DFT results

crystal & symmetry & theory & result & experiment \\
\hline
MgCu4In & F-43m & r2SCAN & atomic volume 14 Å³ per atom & - \\
FeSbO$_{4}$ (iron antimonate) & Pnc2, orthorhombic & r2SCAN+U & density 6.13 g cm⁻³; energy above the lowest-energy combination of other phases 10 meV/atom & FeSbO4 (rutile, P42/mnm): density 6 g/cm³ (powder) \\